DFT results

According to HSE06-D3(BJ)//r2SCAN+rVV10, the reaction O-H* + O-Hf(OH)3* → (O)2Hf(OH)2* + H2O (condensation; following O-H* + HfCl4 → O-HfCl3* + HCl and then O-HfCl3* + H2O → O-HfCl2(OH)* + HCl and then O-HfCl2(OH)* + H2O → O-HfCl(OH)2* + HCl and then O-HfCl(OH)2* + H2O → O-Hf(OH)3* + HCl; the grafted Hf is bonded to one O and one OH of the surface) on OH-covered a-SiO2 with 4.1 OH nm⁻² (A = 1.45 nm² per surface cell) (remark: not checked against measurements; may be largely strain; one patch of a glass that a learned potential made) has an E_rxn to fully separated products of 0.45 eV, an energy of reaction to the adsorbed products (desorption not included) of 0.02 eV and a desorption energy of the gaseous product of 0.43 eV. According to optB88-vdW//r2SCAN+rVV10, the reaction SiMe3(NMe2) → SiMe3* + NMe2* (SiMe3(NMe2) = (dimethylamino)trimethylsilane) on amorphous HfO2 bearing 6.7 fluorine atoms per square nanometer (A = 1.19 nm² per cell) (remark: not checked against measurements; one patch of a glass that a learned potential made; the slab has a lower form) has a reaction energy with the products still adsorbed, referenced to the separated reactants of -1.23 eV. At the rev-vdW-DF2 level, the reaction NH2NH* → NH2N* + H* on Ru(0001) (remark: not checked against measurements) shows a ΔE of reaction with adsorbates at infinite separation of -0.19 eV. At the r2SCAN+rVV10//rev-vdW-DF2 level, the reaction cyclo[CH(SiI2)CHCHCHCH]* → cyclo[CH(SiI)CHCHCHCH]* + I* on Si-terminated CoSi2(111) (remark: not checked against measurements) shows a ΔE of reaction with adsorbates at infinite separation of -0.39 eV. According to r2SCAN+rVV10//rev-vdW-DF2, the reaction Mo(OH)* → MoO* + H* on Mo(111) (remark: this method puts whole depositions too far uphill) has a ΔE of reaction with adsorbates at infinite separation of -0.50 eV. At the HSE06-D3(BJ)//r2SCAN+rVV10 level, the reaction F* + H* → HF(g) (recombinative desorption) at the two atoms of one dimer (Si-F and Ge-H) on otherwise clean Si(001)-2×1 (2.36 nm² cell) (remark: not checked against measurements) shows an energy of the separated products relative to the initial state of 2.46 eV, a reaction energy (to the adsorbed products, before desorption) of 2.23 eV and a desorption energy of the gas-phase product of 0.23 eV. At the rev-vdW-DF2 level, SiBr2Cl_ads → SiBr2_ads + Cl_ads on silicon-terminated NbSi2(10-12) (remark: not checked against measurements) shows a ΔE of reaction with adsorbates at infinite separation of -0.32 eV. At the r2SCAN+rVV10 level, the reaction O-H* + MoO2Cl2 → O-MoO2Cl* + HCl at a full inhibitor layer of ethanethiol (bound by EtSH + OH* → C2H5S* + H2O; 4.5 per nm²) on amorphous Al2O3 with 7.2 OH per nm² (1.11 nm² cell) (remark: not checked against measurements; one patch of a glass that a learned potential made; the separated products may be too high; the slab has a lower form) shows a reaction energy to the fully separated products, referenced to the separated reactants of 0.00 eV.